DFT results

Calculations on B2FeW2 (Immm) with GGA-PBE yield a density of states within about 0.2 eV of the Fermi level of 0.563 states/eV per atom.